Simulation summary

Within r²SCAN+rVV10, a (3-1-21)-oriented PdTe<sub>6</sub>O<sub>13</sub> surface (R-3, rhombohedral) is found to have a surface energy per unit area of 0.52 J/m^2.
Within r2SCAN, a (01-12)-oriented Cs<sub>4</sub>CI<sub>3</sub> surface (R-3m, rhombohedral) is found to have a surface energy per unit area of 0.14 J/m^2.